{"compound": "TaCo₇", "space_group": "No. 123", "method": "PET-OMat-S (machine-learned potential)", "shear modulus (Hill average) [GPa]": 100.1, "Young's modulus (Hill average) [GPa]": 255.4, "elastic constant C11 [GPa]": 280.4, "elastic constant C12 [GPa]": 153.2, "elastic constant C13 [GPa]": 148.6, "elastic constant C33 [GPa]": 252.3}